atomic boron overlayer on the rhodium (100) surface, 1.16 nm² cell
functional: rev-vdW-DF2
remark: the surface itself rearranges; the thin slab's top layer has slid
integral formation energy per adsorbate at 13.8 nm⁻², BH<sub>3</sub>(g)/H<sub>2</sub>(g) references: -1.95 eV

an adlayer of CHC on Ir(100), 1.19 nm² cell
functional: optB88-vdW//rev-vdW-DF2
remark: the surface itself rearranges; a forced packing, past saturation
integral formation energy per adsorbate at 10.1 nm⁻², CH<sub>4</sub>(g)/H<sub>2</sub>(g) references: 3.00 eV

an adlayer of atomic C on Al/Cu-terminated η2-CuAl(001) (axes b < c < a), 1.23 nm² cell
functional: optB88-vdW//rev-vdW-DF2
remark: not checked against measurements; the surface itself rearranges; lies above a mixture of thinner and denser layers in rev-vdW-DF2
integral formation energy per adsorbate at 2.4 nm⁻², CH<sub>4</sub>(g)/H<sub>2</sub>(g) references: 2.30 eV
integral formation energy per adsorbate at 4.1 nm⁻², CH<sub>4</sub>(g)/H<sub>2</sub>(g) references: 2.30 eV
integral formation energy per adsorbate at 6.5 nm⁻², CH<sub>4</sub>(g)/H<sub>2</sub>(g) references: 2.28 eV
integral formation energy per adsorbate at 8.9 nm⁻², CH<sub>4</sub>(g)/H<sub>2</sub>(g) references: 2.31 eV

adsorbed layer of Al(CH<sub>3</sub>) on Al-terminated NiAl(100), 1.0 nm² cell
functional: RPBE//rev-vdW-DF2
remark: not checked against measurements
average formation energy per adsorbate with respect to solid Al, CH<sub>4</sub> gas and H<sub>2</sub> gas, 1.0 adsorbates/nm²: -0.44 eV
average formation energy per adsorbate with respect to solid Al, CH<sub>4</sub> gas and H<sub>2</sub> gas, 2.0 adsorbates/nm²: -0.38 eV
average formation energy per adsorbate with respect to solid Al, CH<sub>4</sub> gas and H<sub>2</sub> gas, 4.0 adsorbates/nm²: -0.22 eV
average formation energy per adsorbate with respect to solid Al, CH<sub>4</sub> gas and H<sub>2</sub> gas, 6.0 adsorbates/nm²: -0.02 eV
average formation energy per adsorbate with respect to solid Al, CH<sub>4</sub> gas and H<sub>2</sub> gas, 7.0 adsorbates/nm²: 0.11 eV
average formation energy per adsorbate with respect to solid Al, CH<sub>4</sub> gas and H<sub>2</sub> gas, 8.0 adsorbates/nm²: 0.26 eV

nickel adatom layer on the aluminum-terminated Ni<sub>2</sub>Al<sub>3</sub>(10-11) surface, 1.21 nm² cell
functional: optB88-vdW//rev-vdW-DF2
remark: not checked against measurements; lies above a mixture of thinner and denser layers in rev-vdW-DF2
E<sub>f</sub> per adsorbate at 14.9 nm⁻² (average, referenced to bulk Ni): -0.09 eV
E<sub>f</sub> per adsorbate at 16.5 nm⁻² (average, referenced to bulk Ni): -0.06 eV

adlayer of Cp on Mo/Si-terminated tetragonal MoSi2(110), 1.61 nm² cell
functional: RPBE//rev-vdW-DF2
remark: not checked against measurements
integral formation energy per adsorbate at 4.3 nm⁻², CH<sub>4</sub>(g)/H<sub>2</sub>(g) references: 7.34 eV

an adlayer of CH3O on Al-terminated D023-ZrAl3(110), 1.47 nm² cell
functional: r²SCAN+rVV10//rev-vdW-DF2
remark: not checked against measurements; the surface itself rearranges
adlayer formation energy per adsorbate at 8.2 nm⁻², from CH<sub>4</sub>(g), H<sub>2</sub>O(g) and H<sub>2</sub>(g): -0.26 eV
adlayer formation energy per adsorbate at 10.9 nm⁻², from CH<sub>4</sub>(g), H<sub>2</sub>O(g) and H<sub>2</sub>(g): -0.15 eV

F adlayer on θ-CuAl<sub>2</sub>(101) (Al/Cu termination), 1.41 nm² cell
functional: RPBE//rev-vdW-DF2
remark: not checked against measurements; the surface itself rearranges; at best metastable in rev-vdW-DF2; lies above a mixture of thinner and denser layers in rev-vdW-DF2
integral formation energy per adsorbate at 8.5 nm⁻², referred to gaseous F<sub>2</sub>: -3.91 eV

adlayer of Cp on Si/Ti-terminated C54-TiSi2(131) (axes a < b < c), 1.84 nm² cell
functional: r²SCAN+rVV10//rev-vdW-DF2
remark: not checked against measurements
integral formation energy per adsorbate at 3.8 nm⁻², CH<sub>4</sub>(g)/H<sub>2</sub>(g) references: 5.57 eV
integral formation energy per adsorbate at 4.3 nm⁻², CH<sub>4</sub>(g)/H<sub>2</sub>(g) references: 5.85 eV

amidinate adlayer of MeC(NMe)2 on RuAl(110) terminated by both Al and Ru, 1.77 nm² cell, Me-amd: N,N'-dimethylacetamidinate
functional: rev-vdW-DF2
remark: not checked against measurements
adlayer formation energy per adsorbate at 0.6 nm⁻², from CH<sub>4</sub>(g), NH<sub>3</sub>(g) and H<sub>2</sub>(g): 2.79 eV
adlayer formation energy per adsorbate at 1.1 nm⁻², from CH<sub>4</sub>(g), NH<sub>3</sub>(g) and H<sub>2</sub>(g): 2.72 eV
adlayer formation energy per adsorbate at 1.7 nm⁻², from CH<sub>4</sub>(g), NH<sub>3</sub>(g) and H<sub>2</sub>(g): 2.68 eV
adlayer formation energy per adsorbate at 2.3 nm⁻², from CH<sub>4</sub>(g), NH<sub>3</sub>(g) and H<sub>2</sub>(g): 2.74 eV
adlayer formation energy per adsorbate at 2.8 nm⁻², from CH<sub>4</sub>(g), NH<sub>3</sub>(g) and H<sub>2</sub>(g): 2.80 eV
adlayer formation energy per adsorbate at 3.4 nm⁻², from CH<sub>4</sub>(g), NH<sub>3</sub>(g) and H<sub>2</sub>(g): 2.94 eV

an adlayer of atomic Ni on Ni/Si-terminated NiSi(010) (axes b < a < c), 1.16 nm² cell
functional: rev-vdW-DF2
remark: not checked against measurements; the surface itself rearranges; lies above a mixture of thinner and denser layers in rev-vdW-DF2; may be far too high, as forms that rebuild the surface were set aside
E<sub>f</sub> per adsorbate at 13.9 nm⁻² (average, referenced to bulk Ni): -0.07 eV